{"formula": "C10H6N2S2", "sg": "#15", "xc": "r2SCAN+rVV10", "bulk over shear modulus": 2.28, "longitudinal sound speed [km/s]": 3.64, "transverse sound speed [km/s]": 1.92, "mean sound speed [km/s]": 2.14, "Debye temperature [K]": 289, "minimum lattice thermal conductivity [W/(m K)]": 0.85}
{"formula": "CaLa2Sn9", "sg": "#123", "xc": "DFT (r2SCAN)", "remark": "metallic, and in good metals electrons carry most of the heat", "bulk over shear modulus": 2.14, "longitudinal sound speed [km/s]": 3.59, "transverse sound speed [km/s]": 1.93, "mean sound speed [km/s]": 2.15, "Debye temperature [K]": 213, "minimum lattice thermal conductivity [W/(m K)]": 0.46}
{"formula": "HfMn2Ge2", "sg": "#139", "xc": "DFT (r2SCAN)", "remark": "metallic, and in good metals electrons carry most of the heat", "bulk over shear modulus": 1.84, "longitudinal sound speed [km/s]": 4.84, "transverse sound speed [km/s]": 2.72, "mean sound speed [km/s]": 3.02, "Debye temperature [K]": 362, "minimum lattice thermal conductivity [W/(m K)]": 0.92}
{"formula": "Sr3Tl5", "sg": "#63", "xc": "DFT (r2SCAN)", "remark": "metallic, and in good metals electrons carry most of the heat", "bulk over shear modulus": 3.28, "longitudinal sound speed [km/s]": 2.28, "transverse sound speed [km/s]": 1.06, "mean sound speed [km/s]": 1.20, "Debye temperature [K]": 112, "minimum lattice thermal conductivity [W/(m K)]": 0.24}
{"formula": "BaSrIn6", "sg": "P-6m2", "xc": "DFT (r2SCAN)", "remark": "metallic, and in good metals electrons carry most of the heat", "bulk over shear modulus": 4.43, "longitudinal sound speed [km/s]": 2.55, "transverse sound speed [km/s]": 1.06, "mean sound speed [km/s]": 1.20, "Debye temperature [K]": 114, "minimum lattice thermal conductivity [W/(m K)]": 0.27}
{"formula": "C24H28B2N16O2Sr", "sg": "P-1", "xc": "r2SCAN+rVV10", "bulk over shear modulus": 2.39, "longitudinal sound speed [km/s]": 3.67, "transverse sound speed [km/s]": 1.90, "mean sound speed [km/s]": 2.13, "Debye temperature [K]": 290, "minimum lattice thermal conductivity [W/(m K)]": 0.87}
{"formula": "LaRuAl4Si2", "sg": "#123", "xc": "DFT (r2SCAN)", "remark": "metallic, and in good metals electrons carry most of the heat", "bulk over shear modulus": 1.77, "longitudinal sound speed [km/s]": 6.28, "transverse sound speed [km/s]": 3.57, "mean sound speed [km/s]": 3.96, "Debye temperature [K]": 448, "minimum lattice thermal conductivity [W/(m K)]": 1.1}
{"formula": "Ba2LaWO6", "sg": "#14", "xc": "r2SCAN+U", "bulk over shear modulus": 2.96, "longitudinal sound speed [km/s]": 5.11, "transverse sound speed [km/s]": 2.47, "mean sound speed [km/s]": 2.77, "Debye temperature [K]": 327, "minimum lattice thermal conductivity [W/(m K)]": 0.88}
{"formula": "BaBi2Mo4O16", "sg": "C2/c", "xc": "DFT (r2SCAN)", "bulk over shear modulus": 1.69, "longitudinal sound speed [km/s]": 3.68, "transverse sound speed [km/s]": 2.12, "mean sound speed [km/s]": 2.35, "Debye temperature [K]": 287, "minimum lattice thermal conductivity [W/(m K)]": 0.74}
{"formula": "ScPdPtAl", "sg": "#216", "xc": "DFT (r2SCAN)", "remark": "metallic, and in good metals electrons carry most of the heat", "bulk over shear modulus": 4.04, "longitudinal sound speed [km/s]": 4.65, "transverse sound speed [km/s]": 2.01, "mean sound speed [km/s]": 2.27, "Debye temperature [K]": 268, "minimum lattice thermal conductivity [W/(m K)]": 0.76}
{"formula": "Hf3Mn", "sg": "#71", "xc": "DFT (r2SCAN)", "remark": "metallic, and in good metals electrons carry most of the heat", "bulk over shear modulus": 1.75, "longitudinal sound speed [km/s]": 4.23, "transverse sound speed [km/s]": 2.41, "mean sound speed [km/s]": 2.68, "Debye temperature [K]": 299, "minimum lattice thermal conductivity [W/(m K)]": 0.71}
{"formula": "quartz-type BAsO4", "sg": "#152", "xc": "DFT (r2SCAN)", "bulk over shear modulus": 1.33, "longitudinal sound speed [km/s]": 6.61, "transverse sound speed [km/s]": 4.05, "mean sound speed [km/s]": 4.47, "Debye temperature [K]": 611, "minimum lattice thermal conductivity [W/(m K)]": 1.7}
{"formula": "HfZrCoRh", "sg": "#216", "xc": "DFT (r2SCAN)", "remark": "metallic, and in good metals electrons carry most of the heat", "bulk over shear modulus": 2.57, "longitudinal sound speed [km/s]": 4.80, "transverse sound speed [km/s]": 2.43, "mean sound speed [km/s]": 2.72, "Debye temperature [K]": 315, "minimum lattice thermal conductivity [W/(m K)]": 0.81}
{"formula": "Y3MgPd4", "sg": "#123", "xc": "DFT (r2SCAN)", "remark": "metallic, and in good metals electrons carry most of the heat", "bulk over shear modulus": 2.93, "longitudinal sound speed [km/s]": 4.31, "transverse sound speed [km/s]": 2.09, "mean sound speed [km/s]": 2.35, "Debye temperature [K]": 257, "minimum lattice thermal conductivity [W/(m K)]": 0.64}
{"formula": "GeSiS4", "sg": "#82", "xc": "DFT (r2SCAN)", "bulk over shear modulus": 1.43, "longitudinal sound speed [km/s]": 4.37, "transverse sound speed [km/s]": 2.63, "mean sound speed [km/s]": 2.91, "Debye temperature [K]": 303, "minimum lattice thermal conductivity [W/(m K)]": 0.66}
{"formula": "CaNiPd2Ga4", "sg": "#166", "xc": "DFT (r2SCAN)", "remark": "metallic, and in good metals electrons carry most of the heat", "bulk over shear modulus": 2.71, "longitudinal sound speed [km/s]": 4.26, "transverse sound speed [km/s]": 2.12, "mean sound speed [km/s]": 2.38, "Debye temperature [K]": 275, "minimum lattice thermal conductivity [W/(m K)]": 0.72}
{"formula": "Sr2Mn2O4Se", "sg": "#62", "xc": "DFT (r2SCAN)", "bulk over shear modulus": 2.30, "longitudinal sound speed [km/s]": 5.07, "transverse sound speed [km/s]": 2.66, "mean sound speed [km/s]": 2.97, "Debye temperature [K]": 344, "minimum lattice thermal conductivity [W/(m K)]": 0.87}
{"formula": "YMnSi2", "sg": "#63", "xc": "DFT (r2SCAN)", "remark": "metallic, and in good metals electrons carry most of the heat", "bulk over shear modulus": 1.52, "longitudinal sound speed [km/s]": 6.76, "transverse sound speed [km/s]": 4.00, "mean sound speed [km/s]": 4.43, "Debye temperature [K]": 515, "minimum lattice thermal conductivity [W/(m K)]": 1.3}
{"formula": "Ba2MgAg3Sn4", "sg": "#115", "xc": "DFT (r2SCAN)", "remark": "metallic, and in good metals electrons carry most of the heat", "bulk over shear modulus": 2.26, "longitudinal sound speed [km/s]": 3.49, "transverse sound speed [km/s]": 1.84, "mean sound speed [km/s]": 2.06, "Debye temperature [K]": 204, "minimum lattice thermal conductivity [W/(m K)]": 0.44}
{"formula": "Ta4InSiC2", "sg": "#187", "xc": "DFT (r2SCAN)", "remark": "metallic, and in good metals electrons carry most of the heat", "bulk over shear modulus": 2.03, "longitudinal sound speed [km/s]": 5.20, "transverse sound speed [km/s]": 2.83, "mean sound speed [km/s]": 3.16, "Debye temperature [K]": 385, "minimum lattice thermal conductivity [W/(m K)]": 1.0}
{"formula": "Ba2P2O7", "sg": "#1", "xc": "DFT (r2SCAN)", "bulk over shear modulus": 2.17, "longitudinal sound speed [km/s]": 4.69, "transverse sound speed [km/s]": 2.51, "mean sound speed [km/s]": 2.80, "Debye temperature [K]": 336, "minimum lattice thermal conductivity [W/(m K)]": 0.88}
{"formula": "Sr3Co2TiO9", "sg": "#5", "xc": "r2SCAN+U", "remark": "metallic, and in good metals electrons carry most of the heat", "bulk over shear modulus": 1.63, "longitudinal sound speed [km/s]": 6.70, "transverse sound speed [km/s]": 3.90, "mean sound speed [km/s]": 4.32, "Debye temperature [K]": 568, "minimum lattice thermal conductivity [W/(m K)]": 1.6}
{"formula": "Ta3V2W4", "sg": "#164", "xc": "DFT (r2SCAN)", "remark": "metallic, and in good metals electrons carry most of the heat", "bulk over shear modulus": 4.17, "longitudinal sound speed [km/s]": 4.47, "transverse sound speed [km/s]": 1.90, "mean sound speed [km/s]": 2.15, "Debye temperature [K]": 255, "minimum lattice thermal conductivity [W/(m K)]": 0.73}
{"formula": "C11H8CdClN3S", "sg": "#2", "xc": "r2SCAN+rVV10", "bulk over shear modulus": 2.47, "longitudinal sound speed [km/s]": 3.50, "transverse sound speed [km/s]": 1.80, "mean sound speed [km/s]": 2.01, "Debye temperature [K]": 265, "minimum lattice thermal conductivity [W/(m K)]": 0.77}